First-principles data

With DD-PBE0 on HSE06 geometries, we obtain for Y on Al's site next to Zn on Al's site in wurtzite AlN (P63mc) (charge +1, spin 1, about C1 symmetry, nucleus: Zn with 4 N at 1.93 to 2.19 Å, part of the defect, 1.96 Å from the atom with the most spin) (remark: the isotropic part lacks core polarization) an isotropic hyperfine coupling constant of ⁶⁷Zn of -47.9 MHz and an axial component (A∥ − A_iso)/2 of the ⁶⁷Zn hyperfine tensor of 2.52 MHz.